Compound & System & Theory & Remark & Mean length of its N-Si bonds to the surface (before the kick) [Å] & N-H bond length within the group (before the kick) [Å] & Total Bader charge of the group (before the kick) [e] & Bader charge of the kicked N (before the kick) [e] & Mean Bader charge of the Si bonded to it (before the kick) [e] \\
\hline
amorphous Si2N2O surface with 1.7 nm⁻² NH2, 3.4 nm⁻² OH and 3.4 nm⁻² NH & recoil ejection of NH from the surface, whole NH group kicked along the outward surface normal, 2 N–Si bonds to the surface, group's N atom 1.94 Å below the topmost atom, 1.18 nm² cell, 0 K & r²SCAN & a learned potential made the glass & 1.71 & 1.02 & -1.50 & -1.98 & 3.12 \\